{"formula": "Y₄AsP₂", "sg": "R-3m", "xc": "the RPA on formation and cohesion (on PBEsol's orbitals)", "energy of formation from the elements within the RPA [eV atom⁻¹]": -1.50, "cohesive energy in the random-phase approximation [eV atom⁻¹]": 5.16}
{"formula": "Au₃Ga", "sg": "Cmcm", "xc": "r2SCAN meta-GGA", "average volume per atom [Å3/atom]": 17.7}